Calculated properties

a-SiO2 (4.1 OH/nm²), tricarbonyl(trimethylenemethane)ruthenium adsorbed on a full inhibitor layer of (3-aminopropyl)triethoxysilane (bound by APTES + H* → SiC7H18NO2* + C2H6O; 1.4 per nm²), supercell area of 1.45 nm² by r2SCAN+rVV10 (remark: one patch of a glass that a learned potential made; the slab has a lower form) => minimum H(molecule)–O(surface) distance 2.33 Å, Ru height of the precursor above the pristine layer's top heavy atom 0.7 Å, sum of the Bader net atomic charges over the adsorbed molecule -0.01 e
hydroxylated (111) surface of bixbyite Y2O3 with 3.1 bridging OH groups per nm², following adsorption of 3.1 HF per nm², cell area 1.94 nm² by HSE06//r2SCAN+rVV10 (remark: a rebuilt layer, which a real surface needn't reach) => modification-induced vacuum level shift, measured against the potential deep inside the slab -0.42 eV
structural model 2 of SiO2 on (001)-oriented Si, O atom (bonded to 2 Si at 1.64 to 1.71 Å with an angle of 134°; 2.8 Å from the defect's centre; 2.1 Å into the Si from the interface) at a regular Si-Si bond with added H (charge +1; 1.9 Å into the Si from the interface) in a stack by r2SCAN ΔSCF on HSE06 geometries (remark: atoms' shifts narrowly missed their lab check; one small model of the interface; includes this model's interface dipole) => O 1s BE shift (reference: mean peak position inside the amorphous SiO2, defect absent) -0.75 eV
a-TiO2 (4.1 OH/nm²), tricarbonyl(trimethylenemethane)ruthenium adsorbed on a full inhibitor layer of butylphosphonic acid (bound by BuPO3H2 + OH* → PC4H10O3* + H2O; 3.4 per nm²), supercell area of 1.46 nm² by r2SCAN+rVV10 (remark: not checked against measurements; one patch of a glass that a learned potential made) => energy of molecular adsorption, with negative values meaning bound -0.73 eV
AlMe3 adsorbed on a free monolayer of WS2, coverage 0.72 per nm², intact by r2SCAN+rVV10 (remark: not checked against measurements) => adsorption energy with respect to half a free trimethylaluminium dimer 0.03 eV
NiAl (Pm-3m), dissolved Fe, rich limits set by the pure elements or spontaneous vacancies, ignoring other compounds by PBEsol on r2SCAN geometries (remark: the same calculation in r2SCAN missed its lab check) => equilibrium activation energy for diffusion by the Al vacancy mechanism, relative to its most stable site (Ni-rich limit) 3.28 eV, equilibrium activation energy Q for diffusion via Al vacancies in the Al-rich limit, measured from its lowest-energy site 6.19 eV
(0001) surface of β-Si3N4 with NH2 and NH coverages of 6.0 and 6.0 nm⁻², Cl atom (bonded to Al; accepting 2 H bonds from N) of intact adsorbed AlMe2Cl, areal coverage of 0.67 per square nanometer by r2SCAN+rVV10 => d_Cl-Al 2.19 Å, minimum H-to-acceptor distance in H-bonds accepted from nitrogen donors 2.42 Å, vertical distance above the highest heavy atom of the adsorbate-free surface 2.4 Å
IrAl (Pm-3m, #221), unsupported 1.06-nm-thick nanosheet with (110) faces, made, 5 atomic layers thick, top surface covered by an ordered hydrogen overlayer at 7.9 atoms nm⁻² by RPBE on rescaled r2SCAN geometries => DOS at EF per conductor atom 0.255 states/(eV atom)
wurtzite GaN (P63mc), Ga on N's site, net spin 2 μB at charge 0 and 1 μB at charge -1 by HSE (remark: such values missed their lab check) => free-to-bound emission linewidth at 0 K (hole capture in charge state -1) 0.37 eV
fourth intermediate in the aqueous cleavage of the Si-N bond of Si(OH)-NH at a corner of the cage Si4(NH)6, whose other corners bear H (a cluster model of silicon nitride) by water (helped by H3PO4), 3 further explicit waters, etchant at 1 mol/L, associative path; at this point: adduct by B3LYP-D4/C-PCM => length of the Si–N bond to the leaving group 2.113 Å
free pair of neutral hydrogen and platinum atoms, lowest electronic state found, relative to the separated-atom limit by scalar-relativistic Hartree-Fock (remark: not checked against measurements; lacks spin-orbit coupling, which matters here) => interatomic potential at 0.45 Å 182.1 eV, interatomic potential at 0.5 Å 132.6 eV, interatomic potential at 0.6 Å 72.14 eV, interatomic potential at 0.7 Å 40.16 eV, interatomic potential at 0.8 Å 22.35 eV, interatomic potential at 0.9 Å 12.02 eV
one additional H atom incorporated in an amorphous Ta36Si14N50 matrix, in one cell, at the most stable site, with nearby atoms Ta 1.83, Ta 1.90, N 2.24 Å away by r²SCAN (remark: a learned potential made the glass) => vibrational frequency ν_min of H (lowest of 3 modes, fixed host) 915 cm^-1, second-highest of the three vibrational frequencies of H in the frozen host 1295 cm^-1, ω_max of the three H vibrational modes in the frozen-host approximation 1755 cm^-1